Simulation summary

According to transition-state theory on rev-vdW-DF2//r2SCAN+rVV10 (no better than guessing on published processes), the initial uptake of tetrakis(dimethylamido)hafnium with no inhibitor on amorphous MoO3 with 4.1 OH per nm² (a model of molybdenum's native oxide) versus amorphous HfO2 with 6.7 OH per nm² (precursor at 10 Pa) (remark: this method missed its lab check on sticking probabilities; first steps on ideal surfaces, not a film's selectivity; one patch of a glass that a learned potential made; this approach missed its lab check on selectivity; uptake on oxidised Mo may be too high) has a log₁₀ of the uptake-rate ratio of oxidized Mo to HfO2 at 150 °C of 0.0, a log₁₀ of the uptake-rate ratio of oxidized Mo to HfO2 at 250 °C of 0.0 and a log₁₀ of the uptake-rate ratio of oxidized Mo to HfO2 at 350 °C of 0.2.